First-principles data

According to ωB97M-V//ωB97X-D3(BJ), S atom elimination from MoSF<sub>4</sub> upon gas-phase electron capture to leave the MoF<sub>4</sub>⁻ anion (remark: not checked against measurements; unsure, as CCSD(T) disagrees) has a minimum energy thermochemically required for the reaction at 0 K of 0.98 eV.